| formula | symmetry | theory | result |
|---|---|---|---|
| 6H-perovskite Ba$_3$ZnOs$_2$O$_9$ | - | r2SCAN meta-GGA | distance to the next valence band of its spin 0.00 eV |
| Rb$_2$LiUCl$_6$ | No. 225 | r2SCAN+U | distance to the next valence band of its spin 0.00 eV |
| BaNi(SeO3)2 | Pnma | r2SCAN+U | distance to the next valence band of its spin 0.00 eV |
| Gd$_3$RuO$_7$ | No. 63 | r2SCAN meta-GGA | distance to the next valence band of its spin 0.00 eV |
| AgP$_2$O$_6$ | No. 63 | r2SCAN meta-GGA | distance to the next valence band of its spin 0.00 eV |
| CaGd2O4 | Cmcm | r2SCAN meta-GGA | distance to the next valence band of its spin 0.01 eV |
| BaAgF$_6$ | No. 2 | r2SCAN meta-GGA | distance to the next valence band of its spin 0.81 eV |
| ordered Zr$_{0.5}$Ti$_{0.5}$I$_3$ | No. 12 | r2SCAN+U+rVV10 | distance to the next valence band of its spin 0.04 eV |
| Mg$_3$VCl$_8$ | No. 166 | r2SCAN+U+rVV10 | distance to the next valence band of its spin 0.03 eV |
| Eu$_2$OsH$_6$ | No. 225 | r2SCAN meta-GGA | distance to the next valence band of its spin 0.00 eV; distance to the valence top of the other spin 2.38 eV |
| Na$_4$CrSbO$_6$ | No. 5 | r2SCAN+U | distance to the next valence band of its spin 0.06 eV |
| Ca$_2$PuO$_4$ | No. 55 | r2SCAN meta-GGA | distance to the next valence band of its spin 0.00 eV |
| Sr$_2$CoN$_2$ | No. 139 | r2SCAN meta-GGA | distance to the next valence band of its spin 0.15 eV |
| MoBrCl3 | P-1 | r2SCAN+U+rVV10 | distance to the next valence band of its spin 0.10 eV |
| RbNaReBr$_6$ | No. 163 | r2SCAN+rVV10 | distance to the next valence band of its spin 0.00 eV |
| CuMgF$_6$ | No. 149 | r2SCAN meta-GGA | distance to the next valence band of its spin 0.35 eV; distance to the valence top of the other spin 0.27 eV |